Calculated properties

- V5B2Si (space group I4/mcm), -2% biaxial strain in the (001) plane: TPSS N(E) within ~0.4 eV of EF 0.450 states/eV per atom
- Nb2O8TaV (space group Pm, monoclinic), [010]–[100] shear strain: +6.75%: WC N(E) within ~0.4 eV of EF 0.469 states/eV per atom, spin polarization P close to the Fermi level 32.76 %, highest spin magnetic moment among all atomic sites 1.766 μB
- CoAl2 (space group I4/mmm): DFT (r2SCAN) N(E) within ~0.4 eV of EF 0.523 states/eV per atom
- orthorhombic TiNiSi (space group Pnma), +1.5% biaxial strain in the (100) plane: DFT (LDA) N(E) within ~0.4 eV of EF 0.598 states/eV per atom
- WFe2B3 (space group Amm2): DFT-PBE N(E) within ~0.4 eV of EF 0.633 states/eV per atom, spin polarization P close to the Fermi level -30.10 %, highest spin magnetic moment among all atomic sites 1.560 μB
- C2Nb2TaW (space group P3m1, trigonal), (0001) in-plane biaxial strain of -3%: vdW-DF N(E) within ~0.4 eV of EF 0.398 states/eV per atom
- Ba3Fe2O5Se (space group P4/mmm, tetragonal), in the unit cell of Ba3Fe2O5Te: DFT-PBEsol N(E) within ~0.4 eV of EF 0.436 states/eV per atom, spin polarization P close to the Fermi level -32.92 %, highest spin magnetic moment among all atomic sites 3.423 μB
- NbRu2Si2Zr (space group Pm, monoclinic): TPSS N(E) within ~0.4 eV of EF 0.616 states/eV per atom